With r2SCAN meta-GGA, we obtain for Au2Cu5Rh (space group I4/mmm) a product of resistivity and electron mean free path along the least favourable axis of 20.4 ×10⁻¹⁶ Ω m².
With r2SCAN meta-GGA, we obtain for Ag3Bi2Se6Sn (space group C2/m) a product of resistivity and electron mean free path along the least favourable axis of 51.8 ×10⁻¹⁶ Ω m².
With r2SCAN meta-GGA, we obtain for Ti4Zn3 (space group P6/mmm) a product of resistivity and electron mean free path along the least favourable axis of 13.3 ×10⁻¹⁶ Ω m² and a degree of transport spin polarisation of -4 %.
Calculations on AlCGaSc2 (space group P4/mmm) with r2SCAN meta-GGA yield a product of resistivity and electron mean free path along the least favourable axis of 53.2 ×10⁻¹⁶ Ω m².
With r2SCAN meta-GGA, we obtain for MnCu4Ga (space group Cmmm) a product of resistivity and electron mean free path along the least favourable axis of 12.1 ×10⁻¹⁶ Ω m² and a degree of transport spin polarisation of 52 %.
Calculations on HfZrNi2 (space group Amm2) with r2SCAN meta-GGA yield a product of resistivity and electron mean free path along the least favourable axis of 19.4 ×10⁻¹⁶ Ω m².
Calculations on Cr3SSe3 (space group Cm) with r2SCAN meta-GGA yield a product of resistivity and electron mean free path along the least favourable axis of 84.3 ×10⁻¹⁶ Ω m² and a degree of transport spin polarisation of 100 %.
With r2SCAN meta-GGA, we obtain for LaFeGe2 (space group P-1) a product of resistivity and electron mean free path along the least favourable axis of 59.7 ×10⁻¹⁶ Ω m².
With r2SCAN meta-GGA, we obtain for CaIrMgSn (space group Cmc2_1) a product of resistivity and electron mean free path along the least favourable axis of 83.3 ×10⁻¹⁶ Ω m².
With r2SCAN meta-GGA, we obtain for Ga4Ir3RuY2 (space group P-4m2) a product of resistivity and electron mean free path along the least favourable axis of 28.5 ×10⁻¹⁶ Ω m².
With r2SCAN meta-GGA, we obtain for LaMnRuSi2 (space group I-4m2) a product of resistivity and electron mean free path along the least favourable axis of 26.2 ×10⁻¹⁶ Ω m² and a degree of transport spin polarisation of 44 %.
With r2SCAN meta-GGA, we obtain for ordered Cu3Sn0.5Si0.5 (space group Pmm2) a product of resistivity and electron mean free path along the least favourable axis of 12.3 ×10⁻¹⁶ Ω m².
Calculations on Hf4InGeC2 (space group P-6m2) with r2SCAN meta-GGA yield a product of resistivity and electron mean free path along the least favourable axis of 27.8 ×10⁻¹⁶ Ω m².
Calculations on AsSe7Sn4 (space group Cm) with r2SCAN+rVV10 yield a product of resistivity and electron mean free path along the least favourable axis of 133 ×10⁻¹⁶ Ω m².
With r2SCAN meta-GGA, we obtain for Au3Ba2SbSn4 (space group P-4m2) a product of resistivity and electron mean free path along the least favourable axis of 97.4 ×10⁻¹⁶ Ω m².
With r2SCAN meta-GGA, we obtain for Ba3Pt2Ga4 (space group C2/m) a product of resistivity and electron mean free path along the least favourable axis of 51.1 ×10⁻¹⁶ Ω m².
Calculations on Sr2Ir3ZnSn4 (space group P-4m2) with r2SCAN meta-GGA yield a product of resistivity and electron mean free path along the least favourable axis of 35.3 ×10⁻¹⁶ Ω m².
With r2SCAN meta-GGA, we obtain for IrLa2Mg4Rh (space group Amm2) a product of resistivity and electron mean free path along the least favourable axis of 38.3 ×10⁻¹⁶ Ω m².
Calculations on Ti2Nb6Sn (space group C2/m) with r2SCAN meta-GGA yield a product of resistivity and electron mean free path along the least favourable axis of 17.3 ×10⁻¹⁶ Ω m².
Calculations on NiTe4Ti2 (space group C2/m) with r2SCAN meta-GGA yield a product of resistivity and electron mean free path along the least favourable axis of 56.4 ×10⁻¹⁶ Ω m² and a degree of transport spin polarisation of 3 %.
Calculations on O18Os7Ra2 (space group P-1) with r2SCAN meta-GGA yield a product of resistivity and electron mean free path along the least favourable axis of 82.2 ×10⁻¹⁶ Ω m² and a degree of transport spin polarisation of 3 %.
With r2SCAN meta-GGA, we obtain for Ag3AuZn6 (space group P2_1/m) a product of resistivity and electron mean free path along the least favourable axis of 12.9 ×10⁻¹⁶ Ω m².
Calculations on La2Ni2Pd5In (space group P4/mbm) with r2SCAN meta-GGA yield a product of resistivity and electron mean free path along the least favourable axis of 46.9 ×10⁻¹⁶ Ω m².
Calculations on AlLaSi2 (space group Pnma) with r2SCAN meta-GGA yield a product of resistivity and electron mean free path along the least favourable axis of 37.8 ×10⁻¹⁶ Ω m².